First-principles data

trigonal Hg3Bi2P4 in P31m by r²SCAN+rVV10 => net magnetization 0.00 μB/atom
tetragonal SrSc2O2 in P4/mmm by DFT-r2SCAN (remark: the magnetic order is undecided) => largest site-resolved magnetic moment 0.10 Bohr magnetons, saturation magnetisation μ_0M_s 0.00 T, absolute spin polarisation at the Fermi level 0.00 %, magnetic energy difference ΔE = E_other − EFM (lowest-energy other order) 0.0 meV per magnetic atom
rhombohedral AlVO3 in R3c by HSE06 fit to orders, Monte Carlo => TC (HSE06, energy mapping) 43 K
hexagonal Y9C in P63/mmc by DFT-r2SCAN => mean atomic volume 30.5 Å^3/atom
monoclinic VCu2Bi in Pm by r²SCAN+rVV10 => D_calc 9.45 g/cc, E_compound − E_competing phases 36 meV atom⁻¹, E_coh 3.92 eV atom⁻¹, electronic density of states at the Fermi level N(EF) 0.36 per eV per atom
trigonal V2MoSe6 in P-31m by r²SCAN+rVV10 => D_calc 6.05 g/cc, E_compound − E_competing phases 100 meV atom⁻¹, E_coh 4.29 eV atom⁻¹, electronic density of states at the Fermi level N(EF) 0.40 per eV per atom
monoclinic CsCuFe2Se3S in Pc by DFT-r2SCAN => modulus of rigidity (G) 12 GPa, modulus of elasticity 31 GPa
hexagonal Sr2ZrSe4 in P63/mmc by DFT-r2SCAN => ΔEf -1.84 eV atom⁻¹
triclinic Zn3TeSe2O4 in P1 by r²SCAN+rVV10 => net magnetization 0.00 μB/atom
Ge3Si in Pmna by DFT-r2SCAN => net magnetization 0.00 μB/atom
monoclinic Sr2YSnN3 in P21/m by DFT-r2SCAN => ΔEf -0.98 eV atom⁻¹
MnAl2Si in P42/mnm by DFT-r2SCAN => ΔEf -0.16 eV atom⁻¹
monoclinic Ag3GaSnO5 in C2/m by r²SCAN+rVV10 => mean atomic volume 14.3 Å^3/atom
Ag5TiS4 in P4/mmm by r²SCAN+rVV10 => D_calc 5.89 g/cc, E_compound − E_competing phases 237 meV atom⁻¹, E_coh 3.59 eV atom⁻¹, electronic density of states at the Fermi level N(EF) 0.38 per eV per atom
tetragonal CaMn4Al8 in I4/mmm by DFT-r2SCAN => largest site-resolved magnetic moment 3.09 Bohr magnetons, saturation magnetisation μ_0M_s 0.00 T, absolute spin polarisation at the Fermi level 0.00 %, magnetic energy difference ΔE = E_other − EFM (lowest-energy other order) -18 meV per magnetic atom
orthorhombic Co3RhSi2 in Pmn21 by DFT-r2SCAN (remark: the magnetic order is undecided) => net magnetization 0.21 μB/atom
NaFe21O32 in C2 by r²SCAN+U => D_calc 4.80 g/cc, E_compound − E_competing phases 23 meV atom⁻¹
monoclinic Ge2Sb2Te2Se3 in C2/m by vdW-DF3-opt2 => net magnetization 0.00 μB/atom
orthorhombic Re2Ru3Os2Ir5 in Amm2 by DFT-r2SCAN => mean atomic volume 14.1 Å^3/atom
orthorhombic SmGdCrNiSi4 in Pmmn, (102) slab by DFT-r2SCAN => E_vac − EF 3.29 eV
orthorhombic CaV4CoInSi in Pmma by DFT-r2SCAN => E_compound − E_competing phases 46 meV atom⁻¹, E_coh 4.46 eV atom⁻¹, electronic density of states at the Fermi level N(EF) 0.74 per eV per atom
triclinic Al2Ti2O7 in P1 by DFT-r2SCAN => compression modulus 169 GPa
monoclinic Ti3RuO8 in Cm by r²SCAN+U => modulus of rigidity (G) 110 GPa, modulus of elasticity 287 GPa
Rb2TiNbSe4 in P3m1, double counting: fixed, bands: r2scan, kelvin: 600 by r²SCAN+DMFT at 600 K with a fixed double counting => DMFT magnetic-ion character of the band-edge states (lesser of the two edge values, 0 if there is no gap or a broad band defines it) 0.00 %
monoclinic FeGa2Ge in P21/c by DFT-r2SCAN => D_calc 7.15 g/cc, E_coh 3.54 eV atom⁻¹, electronic density of states at the Fermi level N(EF) 0.097 per eV per atom
orthorhombic SnGeSiS6 in Fdd2 by r²SCAN+rVV10 => mean atomic volume 24.1 Å^3/atom
orthorhombic LaTbO3 in Pnma, non-spin-polarized by r²SCAN+U => D_calc 7.42 g/cc
monoclinic YRuVO6 in Pc by DFT-r2SCAN => D_calc 5.09 g/cc, E_compound − E_competing phases 63 meV atom⁻¹, E_coh 6.10 eV atom⁻¹, electronic density of states at the Fermi level N(EF) 0.11 per eV per atom
orthorhombic LaAuRuO4 in Pmc21 by DFT-r2SCAN => D_calc 8.50 g/cc, E_compound − E_competing phases 45 meV atom⁻¹, E_coh 5.48 eV atom⁻¹, electronic density of states at the Fermi level N(EF) 0.05 per eV per atom
orthorhombic Ru2O5 in Cmmm by DFT-r2SCAN => net magnetization 0.00 μB/atom
tetragonal SrCoMnN2 in P42/mmc by DFT-r2SCAN => net magnetization 0.40 μB/atom
Ni2InSb3 in P21 by r²SCAN+rVV10 => D_calc 8.06 g/cc, E_compound − E_competing phases 162 meV atom⁻¹, E_coh 3.56 eV atom⁻¹, electronic density of states at the Fermi level N(EF) 0.48 per eV per atom